Lu3Co11B4 (No. 191) by DFT-r2SCAN → formation energy -0.31 eV per atom